## (-3 0 -1)/(5 -3 4) asymmetric GB (θ = 45°) of WSi2 (C11b)
DFT (r2SCAN) results
radius of the largest interstitial hole, to the nearest nucleus: 2.30 Å

## Rh (fcc) Σ=3 asymmetric tilt boundary, GB planes (771)/(113), rotation axis [1-10]
DFT (r2SCAN) results
radius of the largest interstitial hole, to the nearest nucleus: 2.04 Å